Calculated properties

Within DFT (r2SCAN), Zn3BeS4 (I-42m) is found to have a shear modulus of 42.2 GPa, a Young's modulus of 108 GPa, a Poisson ratio of 0.28, a density of 3.81 g/cm³, a hydrostatic bulk modulus of 82.9 GPa and a universal anisotropy index of 0.70.

Within DFT (r2SCAN), Sr2PdH6 (I4/mmm) is found to have a shear modulus of 39.4 GPa, a Young's modulus of 96.4 GPa, a Poisson ratio of 0.23, a density of 4.58 g/cm³, a hydrostatic bulk modulus of 57.9 GPa and a universal anisotropy index of 0.11.

Within r²SCAN+rVV10, La4AsP2Te (P2/m) is found to have a shear modulus of 42.6 GPa, a Young's modulus of 107 GPa, a Poisson ratio of 0.25, a density of 5.77 g/cm³, a hydrostatic bulk modulus of 72.8 GPa and a universal anisotropy index of 1.1.

Within DFT (r2SCAN), the Co-Pd-Pt compound Co3PdPt4 (No. 65) is found to have a shear modulus of 94.7 GPa, a Young's modulus of 247 GPa, a Poisson ratio of 0.31, a density of 15.8 g/cm³, a hydrostatic bulk modulus of 214 GPa and a universal anisotropy index of 0.62.

Within DFT (r2SCAN), LaZrAsO (No. 129) is found to have a shear modulus of 36.7 GPa, a Young's modulus of 95.5 GPa, a Poisson ratio of 0.30, a density of 6.28 g/cm³, a hydrostatic bulk modulus of 78.4 GPa and a universal anisotropy index of 0.21.

Within DFT (r2SCAN), α-dicobalt silicide is found to have a shear modulus of 118 GPa, a Young's modulus of 303 GPa, a Poisson ratio of 0.29, a density of 7.74 g/cm³, a hydrostatic bulk modulus of 235 GPa and a universal anisotropy index of 0.17. As measured, it has a Young's modulus of 150 GPa and a density of 7.28 g/cm³ (C37).

Within DFT (r2SCAN), barium bismuth niobium oxide (Ba2BiNbO6) (No. 12) is found to have a shear modulus of 45.0 GPa, a Young's modulus of 121 GPa, a Poisson ratio of 0.35, a density of 7.08 g/cm³, a hydrostatic bulk modulus of 134 GPa and a universal anisotropy index of 0.95.

Within DFT (r2SCAN), potassium tetrafluoroaurate (No. 140) is found to have a shear modulus of 10.9 GPa, a Young's modulus of 28.8 GPa, a Poisson ratio of 0.33, a density of 5.08 g/cm³, a hydrostatic bulk modulus of 27.2 GPa and a universal anisotropy index of 0.43. In experiments on KAuF4 (I4/mcm), the density is 5.07 g/cm³ (KBrF4 type, powder, X-ray density).

Within DFT (r2SCAN), strontium palladium sulfide (SrPd2S4) (No. 11) is found to have a shear modulus of 19.2 GPa, a Young's modulus of 51.6 GPa, a Poisson ratio of 0.35, a density of 4.79 g/cm³, a hydrostatic bulk modulus of 54.5 GPa and a universal anisotropy index of 1.4.

nickel chromate (No. 63) was studied in r²SCAN+U, where its shear modulus equals 53.8 GPa, its Young's modulus equals 133 GPa, its Poisson ratio equals 0.24, its density equals 4.19 g/cm³, its hydrostatic bulk modulus equals 78.9 GPa and its universal anisotropy index equals 0.38.

Within DFT (r2SCAN), 8H-silicon carbide is found to have a shear modulus of 203 GPa, a Young's modulus of 469 GPa, a Poisson ratio of 0.16, a density of 3.22 g/cm³, a hydrostatic bulk modulus of 228 GPa and a universal anisotropy index of 0.11. Experimentally, SiC (6H, P63mc) has a shear modulus of 194 GPa (ceramic, representative of fully dense polycrystal) and a density of 3.21 g/cm³. Experimentally, SiC (phase not stated) has a Young's modulus of 480 GPa (whisker). Experimentally, SiC (α, P63mc) has a Poisson's ratio of 0.168. Experimentally, SiC (β (3C), F-43m) has a bulk modulus of 225 GPa (298 K, from elastic constants).

Within DFT (r2SCAN), the Ca-Mg-Sn compound CaMgSn (No. 129) is found to have a shear modulus of 32.1 GPa, a Young's modulus of 77.1 GPa, a Poisson ratio of 0.20, a density of 3.69 g/cm³, a hydrostatic bulk modulus of 43.1 GPa and a universal anisotropy index of 0.15.

Ca4MgAg5 (P4/mmm) was studied in DFT (r2SCAN), where its shear modulus equals 18.5 GPa, its Young's modulus equals 48.7 GPa, its Poisson ratio equals 0.32, its density equals 5.09 g/cm³, its hydrostatic bulk modulus equals 44.2 GPa and its universal anisotropy index equals 0.32.

Within DFT (r2SCAN), the Sc-Rh compound Sc3Rh4 (No. 148) is found to have a shear modulus of 42.8 GPa, a Young's modulus of 118 GPa, a Poisson ratio of 0.38, a density of 8.09 g/cm³, a hydrostatic bulk modulus of 158 GPa and a universal anisotropy index of 1.6.

Within DFT (r2SCAN), LaAg2GeSi (No. 107) is found to have a shear modulus of 53.4 GPa, a Young's modulus of 134 GPa, a Poisson ratio of 0.26, a density of 7.44 g/cm³, a hydrostatic bulk modulus of 92.4 GPa and a universal anisotropy index of 0.22.

BaNi(CO3)2 (No. 148) was studied in r²SCAN+U, where its shear modulus equals 29.6 GPa, its Young's modulus equals 79.6 GPa, its Poisson ratio equals 0.35, its density equals 4.27 g/cm³, its hydrostatic bulk modulus equals 75.8 GPa and its universal anisotropy index equals 3.6.

Within DFT (r2SCAN), the Sr-Mg-Pt-Ga compound Sr2MgPt4Ga3 (No. 115) is found to have a shear modulus of 26.8 GPa, a Young's modulus of 73.5 GPa, a Poisson ratio of 0.37, a density of 9.95 g/cm³, a hydrostatic bulk modulus of 95.2 GPa and a universal anisotropy index of 1.2.

the Sr-Pd-Pt compound Sr4PdPt3 (No. 25) was studied in DFT (r2SCAN), where its shear modulus equals 24.5 GPa, its Young's modulus equals 63.6 GPa, its Poisson ratio equals 0.30, its density equals 8.15 g/cm³, its hydrostatic bulk modulus equals 51.3 GPa and its universal anisotropy index equals 0.22.

Within DFT (r2SCAN), Ca4Ag3Au (P4/mmm) is found to have a shear modulus of 16.5 GPa, a Young's modulus of 43.9 GPa, a Poisson ratio of 0.33, a density of 5.74 g/cm³, a hydrostatic bulk modulus of 43.5 GPa and a universal anisotropy index of 0.17.

zirconium niobium antimonide (ZrNb2Sb) (No. 63) was studied in DFT (r2SCAN), where its shear modulus equals 53.4 GPa, its Young's modulus equals 143 GPa, its Poisson ratio equals 0.34, its density equals 8.13 g/cm³, its hydrostatic bulk modulus equals 146 GPa and its universal anisotropy index equals 1.2.

the Fe-Co-Ir compound Fe6CoIr (No. 123) was studied in DFT (r2SCAN), where its shear modulus equals 99.4 GPa, its Young's modulus equals 258 GPa, its Poisson ratio equals 0.30, its density equals 10.1 g/cm³, its hydrostatic bulk modulus equals 210 GPa and its universal anisotropy index equals 0.41.

Cs3SmP2S8 (No. 14) was studied in r²SCAN+rVV10, where its shear modulus equals 11.0 GPa, its Young's modulus equals 28.1 GPa, its Poisson ratio equals 0.28, its density equals 3.63 g/cm³, its hydrostatic bulk modulus equals 21.5 GPa and its universal anisotropy index equals 0.89.

GdTiO3 (Pnma) was studied in r²SCAN+U, where its shear modulus equals 75.6 GPa, its Young's modulus equals 200 GPa, its Poisson ratio equals 0.32, its density equals 7.09 g/cm³, its hydrostatic bulk modulus equals 187 GPa and its universal anisotropy index equals 0.16.

Within DFT (r2SCAN), the Tb-Cu-Au compound TbCu4Au (No. 216) is found to have a shear modulus of 43.8 GPa, a Young's modulus of 118 GPa, a Poisson ratio of 0.35, a density of 11.5 g/cm³, a hydrostatic bulk modulus of 133 GPa and a universal anisotropy index of 0.03.